Calculated properties

Task: estimate the the study of adsorption in BEEF-vdW (on RPBE's structures) result for the (112) surface plane of CaCu₂Si₂ (I4/mmm).
Answer: standard deviation σ_BEEF of the binding energy of adsorbed COOH 0.22 eV, Bayesian error estimate σ for the difference in COOH and HCOO adsorption energies (BEEF-vdW) 0.11 eV and standard deviation σ_BEEF of the binding energy of adsorbed HCOO 0.29 eV